Calculated properties

Compound; Symmetry; Functional; Result
K2SbF5; P2_1/c, No. 14; HSE06; "theoretical least direct gap 6.02 eV; theoretical band gap with spin-orbit coupling 5.93 eV; theoretical least direct gap with spin-orbit coupling 5.99 eV"
TlAg2AuBr6; P1, No. 1; r2SCAN+rVV10; volume 30.4 Å³/atom
K3Sr2WO6; P-1, No. 2; HSE06; theoretical band gap 1.50 eV
Sr2Ag2NpS5; C2/m, No. 12; r2SCAN shifted to the HSE06 gap; "refractive index at 589 nm (at 21° from a) 2.63; refractive index at 589 nm (along b) 2.68; refractive index at 589 nm (at 52° from c) 2.89"
Ni5Ga2Al; Cmmm, No. 65; r²SCAN; "electrons per atom (filled shells, Al 3p) 2.4; band centre from the Fermi level (filled shells, Al 3p) -4.65 eV"
InGaSn; I4mm, No. 107; r²SCAN; states at the Fermi level 0.41 per eV per atom
RbTl2WCl8; P2/m, No. 10; r2SCAN+U+rVV10; "electron density of states mass 3.8 m_e; effective density of conduction states at 300 K 1.8e+20 per cm³; distance to the next conduction band of its spin 0.17 eV; hole mass 1.1 m_e; hole density of states mass 3.0 m_e; effective density of valence states at 300 K 1.3e+20 per cm³"
Hf10Sn7; P-31m, No. 162; r²SCAN; "interband ε2 (3 eV) 13; interband ε2 (5 eV) 12"
BaFe2F8; C2; r2SCAN+U; "gap slope with pressure -4.0 meV/GPa; theoretical gap slope with log volume 0.25 eV; theoretical least direct gap slope with log volume 0.25 eV; log moment slope with log volume 0.00; hydrostatic bulk modulus 61.0 GPa"
Sc2MnRh5B2; P4/mbm, No. 127; r²SCAN; "log moment slope with log volume 0.42; hydrostatic bulk modulus 198 GPa"
Pb2UO2(TeO3)3; P2_1/c, No. 14; HSE06; "theoretical least direct gap 3.43 eV; theoretical band gap with spin-orbit coupling 3.23 eV"
TiTa3(PO4)6; P1; r2SCAN+U; "shear modulus 36.4 GPa; Young's modulus 93.7 GPa; Poisson ratio 0.29; density 3.98 g/cm³; hydrostatic bulk modulus 67.7 GPa; universal anisotropy index 1.6"
Ba2InGe2; C2/m; r²SCAN; "states at the Fermi level per eV per atom of its element (Ba 5d) 0.53; states at the Fermi level per eV per atom of its element (In 5s) 0.053; states at the Fermi level per eV per atom of its element (In 5p) 0.40; states at the Fermi level per eV per atom of its element (Ge 4s) 0.024; states at the Fermi level per eV per atom of its element (Ge 4p) 0.41"
CdPd2PtO6; Cmmm; r²SCAN; "mean Bader basin volume (Cd) 13.6 Å³; mean Bader basin volume (Pd) 11.5 Å³; mean Bader basin volume (Pt) 16.8 Å³; mean Bader basin volume (O) 10.4 Å³"
SrCrF5; P21/c; HSE06; sizes of the largest moments within atomic spheres (Cr) 2.38 μB
Sc2SeS; R-3m, No. 166; r²SCAN; "reflectance (450 nm) 15 %; reflectance (550 nm) 55 %; reflectance (633 nm) 62 %; reflectance (650 nm) 64 %"
LaVO4; I4_1/a, No. 88; r2SCAN shifted to the HSE06 gap; "refractive index at long wavelengths 2.12; electronic permittivity 4.49; refractive index at 589 nm 2.18; birefringence at long wavelengths 0.067; birefringence at 589 nm 0.075; Abbe number 26"
Cs2CrS4; Pnma; r2SCAN+rVV10; "field gradient Vzz (Cr) -0.39 ×10²¹ V/m²; field gradient's asymmetry (Cr) 0.30; quadrupole coupling size (Cr) 1.40 MHz; highest NQR line (Cr) 0.711 MHz"
MnSc2HfS6; R3; r²SCAN; bulk modulus 84 GPa
SbTeAt; P3m1, No. 156; r2SCAN+rVV10; "electrons per atom (filled shells, Sb 5s) 2.0; band centre from the valence band top (filled shells, Sb 5s) -8.79 eV; electrons per atom (filled shells, Sb 5p) 2.7; band centre from the valence band top (filled shells, Sb 5p) -3.76 eV; electrons per atom (filled shells, Te 5s) 1.9; band centre from the valence band top (filled shells, Te 5s) -11.10 eV"
ZrZn2Ga3; Cmmm, No. 65; r²SCAN; "interband ε2 (3 eV) 26; interband ε2 (5 eV) 8.4"
CuMnWO6; P4_2nm, No. 102; r2SCAN + spin-orbit coupling; "orbital moments (spins along c, Cu) 0.035 μB; orbital moments (spins along c, Mn) -0.020 μB; orbital moments (spins along c, W) -0.002 μB; orbital moments (spins along a, Cu) 0.056 μB; orbital moments (spins along a, Mn) -0.021 μB; orbital moments (spins along a, W) -0.004 μB"
RbV5S8; Cm, No. 8; HSE06; theoretical band gap 1.38 eV
BiAsO4; Pmn2_1, No. 31; r²SCAN; "mean Bader charge (Bi) 2.10 e; mean Bader charge (As) 2.80 e; mean Bader charge (O) -1.23 e"
TmCrO4; I4_122, No. 98; r2SCAN+U; site moments without 4f moments (Cr) 0.81 μB
Mg(OH)F; Pnma, No. 62; r²SCAN; "gap slope with pressure 69.8 meV/GPa; theoretical gap slope with log volume -5.09 eV; theoretical least direct gap slope with log volume -5.09 eV; hydrostatic bulk modulus 72.9 GPa"
Cr2O3F; Imma, No. 74; r2SCAN+U; "wavelength (dip in reflectance) 630 nm; reflectance (dip in reflectance) 11 %"
Ni12RhGe3; P4/mmm; r²SCAN; "magnetisation 0.33 T; spin polarisation at Fermi level -57 %"
C12H12CuN2O6S; C2/c, No. 15; r2SCAN+rVV10; volume 9.6 Å³/atom
rhombohedral Po; -; r2SCAN+rVV10; "absorption of a small sphere in water (400 to 700 nm) 1.4 μm²/μm³; absorption of a small sphere in water (700 to 1350 nm) 0.21 μm²/μm³"
PbAcTaO6; P-31c, No. 163; r²SCAN; volume 15.6 Å³/atom
Pd3Pt2; I4/mmm, No. 139; r²SCAN; "plasma frequency 6.79 eV; rms Fermi velocity 4.28 ×10⁵ m/s; resistivity times mean free path 5.73 ×10⁻¹⁶ Ω m²; lowest plasma frequency 6.33 eV; highest plasma frequency 7.01 eV; resistivity times mean free path along best axis 5.35 ×10⁻¹⁶ Ω m²"